Calculated properties

ordered Ga2Te1.5Se1.5 (space group P1, No. 1), at p = 8 GPa; HISS; volume per atom 24 Å³ per atom
Sr2CuAgP2 (space group P-6m2, No. 187); r²SCAN-L; volume per atom 22 Å³ per atom
Cs4TlICl4 (space group I4/m); DFT-r2SCAN; E_f -1.9 eV/atom
Ru3As7P5 (space group P1, No. 1), uniaxial strain ∥ [010]: +3%; DFT-r2SCAN; strain energy 9.202 meV per atom; σ (uniaxial, tension positive) 5.569 GPa